Simulation summary

According to G0W0@ωB97X-D3(BJ)//ωB97X-D3(BJ), gaseous BCl2(NSi2H6) (name: dichloro(disilylamino)borane) has a binding energy of occupied level 7 (counted from the highest, with levels of like energy grouped) of 13.1 eV, a binding energy of occupied level 8 (counted from the highest, with levels of like energy grouped) of 13.1 eV, a binding energy of occupied level 9 (counted from the highest, with levels of like energy grouped) of 13.1 eV, a binding energy of occupied level 10 (counted from the highest, with levels of like energy grouped) of 14.4 eV, a binding energy of occupied level 11 (counted from the highest, with levels of like energy grouped) of 15.4 eV and a binding energy of occupied level 12 (counted from the highest, with levels of like energy grouped) of 16.6 eV. At the rev-vdW-DF2 level, the band of the antisymmetric Ge-H stretch of GeH3 bonded to Ge (2 modes per cell) at the reacting site after the step GeH4(g) → GeH3* + H* (at two bonded surface atoms (bare Ge and bare Ge)) on H/Si(110) (H-capped everywhere but the reacting site) (A_cell = 1.3 nm²) (remark: the product may have lower forms) shows a harmonic wavenumber (intensity-weighted mean) of 2073 cm-1. At the hybrid DFT (HSE06) level, the Li–F complex (Li_{Zn}–F_{i}) in InGaZnO4 (IGZO) in P2/m (Ga and Zn ordered in rows, charge -1, spin 1/2, about C1 symmetry, nucleus: Ga with 4 O at 1.82 to 1.87 Å, 1.82 Å from the atom with the most spin) shows a quadrupole coupling eQVzz/h of ⁶⁹Ga of -15.1 MHz, a field-gradient asymmetry η of 0.38, a net spin on the atom (in its Voronoi cell) of -0.009 electrons, a net s spin on the atom (in its PAW sphere) of -0.005 electrons, a net p spin on the atom (in its PAW sphere) of -0.008 electrons and a net d spin on the atom (in its PAW sphere) of 0.003 electrons. According to ωB97M-V/SMD//B3LYP-D4 with no outer waters, the aqueous conversion of [VO(C2HO4)(C2H2O4)(OH)(H2O)2]⁺ (distorted octahedral, singlet, ligand bound by 2 carboxyl O, protonated at carboxyl O ×3) to [VO(C2HO4)(C2H2O4)(OH)(H2O)]⁺ (octahedral, singlet, ligand bound by 3 carboxyl O, protonated at carboxyl O ×3) (balanced by liquid water; ligand, in any protonation state: oxalate) (remark: not checked against measurements) has a standard Gibbs energy change at 25 °C of 2.1 kJ/mol. At the hybrid DFT (HSE06) level, the S–Y complex (SO–YHf) in monoclinic hafnium oxide (charge-state-specific ground-state geometry) (remark: not checked against measurements) shows a lowest principal value of the elastic dipole (positive if it expands the crystal) (charge +3, Fermi level at the valence band top) of 16.1 eV, a middle principal value of the elastic dipole (positive if it expands the crystal) (charge +3, Fermi level at the valence band top) of 22.1 eV and a highest principal value of the elastic dipole (positive if it expands the crystal) (charge +3, Fermi level at the valence band top) of 30.4 eV. At the DD-PBE0 on HSE06 geometries level, the Ca–Zr complex (CaAl–ZrAl) in alpha-alumina (charge +1, spin 1/2, about C1 symmetry, nucleus: Al with 6 O at 1.80 to 2.01 Å, 1.97 Å from the atom with the most spin) (remark: the isotropic part lacks core polarization) shows an isotropic ²⁷Al hyperfine coupling a of -16.9 MHz and an axial ²⁷Al hyperfine coupling b (A∥ = a + 2b) of -0.54 MHz. At the RPBE//r²SCAN+rVV10 level, the removal of one surface atom as Ru(g) on initially bare Ru(10-10), after adsorbing 17.4 N per nm² (0.92 nm² cell) (remark: not checked against measurements; a rebuilt layer, which a real surface needn't reach; an upper bound; r2SCAN+rVV10's magnetism here may be an artefact) shows a removal energy (at the easiest site found, with any ligands taken from the surface) of 6.81 eV. According to PBEsol on HSE06 geometries, a Tc-on-Zn substitution in zinc monoxide (ZnO) (charge +3, spin 1, about C3v symmetry, nucleus: O with 3 Zn at 1.97 Å and 1 Tc at 2.11 Å, 2.11 Å from the atom with the most spin) has an isotropic ¹⁷O hyperfine coupling a of 1.97 MHz, an axial ¹⁷O hyperfine coupling b (A∥ = a + 2b) of 0.96 MHz, a quadrupole coupling eQVzz/h of ¹⁷O of -0.60 MHz and a net spin on the atom (in its Voronoi cell) of 0.022 electrons. At the optB86b-vdW on r²SCAN geometries level, vacancy-mediated migration of Ag in AuAl2 (purple plague) in Fm-3m (replacing aluminum, with an aluminum-site vacancy as its partner) (remark: not checked against measurements) shows a solute-vacancy binding energy (positive if they attract) of 0.09 eV. At the r²SCAN+rVV10//rev-vdW-DF2 level, the overall W(s) deposition reaction from WF6(g) and B2H6(g), releasing 2 BF3(g) and 3 H2(g) (remark: this method missed its lab check, putting depositions too far uphill) shows an electronic reaction energy of -3.50 eV, a reaction free energy with each gas at 1 bar (200 °C) of -5.58 eV, a reaction free energy with each gas at 1 bar (300 °C) of -5.95 eV and a reaction free energy with each gas at 1 bar (400 °C) of -6.32 eV. At the r²SCAN+rVV10 level, (Y, Ge)-codoped ZrO2 in the antipolar Pbca structure (12.5% and 6.25% cation substitution, respectively, with compensating vacancies at 3.12% of O sites) (unstressed, disorder represented by a single Zr26Y4Ge2O62 quasirandom cell) shows a mean Bader charge of Y of 2.26 e, a mean Bader charge of Zr of 2.68 e, a mean Bader charge of Ge of 2.48 e and a mean Bader charge of O of -1.35 e. At the rev-vdW-DF2 level, the reaction Al(iPr-amd)(CH3)* → Al(CH3)* + iPr-amd* on Co(0001) (iPr-amd: N,N'-diisopropylacetamidinate) shows a Al-N distance in the transition state (breaking bond) of 2.96 Å, a magnitude of the transition state's imaginary frequency (rigid slab) of 42 cm-1, a net Bader charge on the adsorbate in the transition state of 0.50 e and a zero-point correction to the forward barrier of -0.03 eV.